θ-Al<sub>2</sub>O<sub>3</sub> (#12), Al monovacancy, charge +2, spin 3/2, on the Al site with 4 O at a mean 1.77 Å, about C1 symmetry, nucleus: Al with 6 O at 1.85 to 2.00 Å, 1.9 Å from the atom with the most spin, mean of 2 alike
functional: HSE06
remark: a lower, rearranged state exists; the state is in doubt; the ground state is unsure
quadrupole coupling eQVzz/h of ²⁷Al: 3.59 MHz
field-gradient asymmetry η: 0.49
net spin on the atom (in its Voronoi cell): -0.005 electrons
net s spin on the atom (in its PAW sphere): -0.003 electrons
net p spin on the atom (in its PAW sphere): -0.005 electrons
net d spin on the atom (in its PAW sphere): -0.001 electrons